Simulation summary

According to r2SCAN with HSE06 band edges, O vacancy in Cs3LiTi7O16 (space group P1) (site 1a at 0.15 0.44 0.23) (remark: further charges may be stable) has a transition level above valence band (+2/+1) of 3.54 eV and a transition level below conduction band (+2/+1) of 1.02 eV.
At the hybrid DFT (HSE06) level, an interstitial hydrogen atom (H_i) in Janus SnSeS (space group P3m1, No. 156) (remark: further charges may be stable) shows a transition level above valence band (+1/0) of 1.60 eV and a transition level below conduction band (+1/0) of 0.03 eV.